formula & case & theory & remark & log10 of the Mo(110)/TiO$_{2}$ uptake rate ratio at 250 °C \\
\hline
bare Mo(110) surface relative to amorphous TiO$_{2}$ with 4.1 OH nm⁻² & initial uptake of MoCl5 after the inhibitor pyridine (100 Pa; a full layer wherever it stays), 10 Pa precursor partial pressure & transition-state theory on rev-vdW-DF2//r²SCAN+rVV10 (no better than guessing on published processes) & this method missed its lab check on sticking probabilities; first steps on ideal surfaces, not a film's selectivity; one patch of a glass that a learned potential made; this approach missed its lab check on selectivity; uptake on Mo(110) may be too high & 0.3 \\